PbCO$_3$ (lead carbonate) in R3m, no. 160, gap: HSE06, wavelength: 589, thickness: 500 / PBE with spin-orbit coupling, by independent particles and with the shift to HSE06's gap, where absorption reaches 1 per μm (remark: by direct transitions alone, 0.28 eV above the indirect gap) / photon energy at α = 1 × 10⁴ cm⁻¹ including spin-orbit coupling (SOC) 4.86 eV